formula; symmetry; case; method; remark; result
VTiO4; Pca21; chromium dopant on a vanadium site (Cr_{V}), 25% Cr; PBEsol+U; -; "net spin moment of the cell 5 μB; largest spin moment on one atom 2.944 μB"
BiLuSr2O6; C2/m; hafnium dopant on a lutetium site (Hf_{Lu}), 1 in 4; BLYP; doubtful; "net spin moment of the cell 0.325 μB; largest spin moment on one atom 0.031 μB"
alpha-Ga2O3; R-3c; Pd substituting for Ga, 1 in 16; r²SCAN; -; "net spin moment of the cell 1 μB; largest spin moment on one atom 0.602 μB"
chalcopyrite AgAlS2; I-42d; Ir substituting for Al, 1 in 8; PBEsol+SOC; doubtful: the moment doesn't fit the electron count, so bands are partly filled on this k-mesh; "net spin moment of the cell 1.841 μB; largest spin moment on one atom 0.841 μB; largest orbital moment on one atom, in size 0.298 μB"
Al5Mn2Y; I4/mmm; neutral yttrium on the aluminum site (Y_{Al}) (12-fold site), 32-atom cell; PBEsol; doubtful; net spin moment of the cell 16.13 μB
3R-gallium selenide; -; platinum dopant on a gallium site (Pt_{Ga}) (site 1 of 2), 1 in 14; PBEsol; -; "net spin moment of the cell 0.997 μB; largest spin moment on one atom 0.366 μB"
Sc2BaO4; I41/amd; bromine dopant on an oxygen site (Br_{O}), 1 in 16; LDA; -; "net spin moment of the cell 0.960 μB; largest spin moment on one atom 0.245 μB"
LiAlTe2; I-42d; Co substituting for Al, 1 in 10; r²SCAN; -; "net spin moment of the cell 4 μB; largest spin moment on one atom 2.501 μB"
silver tetracyanoborate; P-43m; lutetium dopant on a silver site (Lu_{Ag}), 1 in 4; r²SCAN; -; net spin moment of the cell 2 μB
SrBiNO5; P1; Sn substituting for Bi, 1 in 4; vdW-DF2; -; "net spin moment of the cell 1 μB; largest spin moment on one atom 0.284 μB"
tellurium dioxide; Ima2; nitrogen dopant on an oxygen site (N_{O}) (site 2 of 3), 1 in 32; r²SCAN; -; "net spin moment of the cell 1.004 μB; largest spin moment on one atom 0.195 μB"
Co2Na5S4Br; Imm2; tellurium dopant on a sulfur site (Te_{S}), 1 in 12; LDA; -; "net spin moment of the cell 0.000 μB; largest spin moment on one atom 1.772 μB"
Mg3SeTe2; Cc; silver dopant on a magnesium site (Ag_{Mg}) (site 1 of 3), 1 in 18; PBEsol; -; "net spin moment of the cell 0.961 μB; largest spin moment on one atom 0.166 μB"
PdKRbC2; P3m1; boron dopant on a carbon site (B_{C}) (site 2 of 2), 1 in 12; r2SCAN+D3(BJ); doubtful; "net spin moment of the cell 1 μB; largest spin moment on one atom 0.244 μB"
chromium triiodide; P-31m; neutral chromium-site vacancy (V_{Cr}), 24-atom cell; PBEsol+SOC; doubtful: the moment doesn't fit the electron count, so bands are partly filled on this k-mesh; "net spin moment of the cell 13.36 μB; largest spin moment on one atom 2.969 μB; largest orbital moment on one atom, in size 0.076 μB"
zinc-blende cadmium sulfide; -; hafnium dopant on a cadmium site (Hf_{Cd}), 1 in 16; PBEsol; doubtful: the moment doesn't fit the electron count, so bands are partly filled on this k-mesh; "net spin moment of the cell 0.637 μB; largest spin moment on one atom 0.233 μB"